Calculated properties

When Ba0.5Ca0.5HfO3/Sr0.5Ca0.5ZrO3 on Ba0.5Ca0.5HfO3(001) is calculated with a dielectric-dependent hybrid + spin-orbit coupling, the hole barrier from the first layer into the second is -0.008 eV, the computed first layer's gap is 6.051 eV and the computed second layer's gap is 5.989 eV.
We ran r2SCAN with HSE06 band edges on crystalline MoOs on amorphous HfO2 (remark: a learned potential made the glass; doubtful) and found that its hole barrier is 3.715 eV.
When a Zr2Ni/AlGaAs2(001) Schottky contact is calculated with r2SCAN with HSE06 band edges (remark: this method failed its lab check), the electron barrier is 0.83 eV and the hole barrier is 0.91 eV.
When P63/mcm Ti5Si3(0001) on F-43m GaP(111)B is calculated with r2SCAN+rVV10 with HSE06 band edges (remark: this method failed a lab check: a barrier's change between two metals on one substrate), the electron barrier is 1.26 eV and the hole barrier is 0.95 eV.
When orthorhombic scandium(III) selenide (001) on top of cubic boron phosphide (110) is calculated with r2SCAN+rVV10, the work of separation is 0.38 J/m², the shortest distance across is 2.13 Å and the interface dipole is -0.69 eV.
We ran r2SCAN with HSE06 band edges on a La3Sn7/germanium(111) Schottky contact (remark: this method failed its lab check) and found that its electron barrier is 0.56 eV and its hole barrier is 0.09 eV.
We ran r2SCAN+rVV10 with HSE06 band edges on tetragonal silver gallium selenide (101)/tetragonal silver aluminum selenide (101) (remark: not checked against measurements) and found that its valence offset (film less substrate) is 0.31 eV and its conduction offset (film less substrate) is -0.61 eV.
When hexagonal magnesium(0001) on top of orthorhombic copper germanium telluride (101) is calculated with r2SCAN+rVV10, the work of separation is 1.03 J/m², the shortest distance across is 2.56 Å and the contact potential is -0.73 eV.
When antimony in molybdenum at 400 K is calculated with r²SCAN, the free energy of segregation to grain boundaries is -1.124 eV, the segregation energy at the deepest site is -1.368 eV and the volume added per dissolved atom is 3.773 Å³.
When cubic ScPdSb(100) on top of cubic barium sulfide (100) is calculated with r2SCAN+rVV10, the work of separation is 1.16 J/m², the shortest distance across is 2.72 Å and the interface dipole is 2.14 eV.
We ran r2SCAN+rVV10 with HSE06 band edges on monoclinic ScAl3N4(010) [wurtzite (11-20)]/cubic hafnium oxide (110) and found that its valence offset (film less substrate) is 1.20 eV and its conduction offset (film less substrate) is 0.80 eV.
When Sr on CdTe(001) is calculated with r2SCAN with HSE06 band edges (remark: this method failed a lab check: a barrier's change between two contacts on one III–V crystal; this method failed a lab check: a barrier's change between two nitrides or other such compounds on Si or Ge), the electron barrier is -0.47 eV and the hole barrier is 1.71 eV.